Computed values

formula  symmetry  theory  remark  ΔE_mix vs. I4/m Sr2HfTiO6 and I4/m Pb2HfTiO6 [meV per atom]
SrPbHfTiO6  I-4  LDA  doubtful: it includes the strain energy of another functional's geometry  -0.602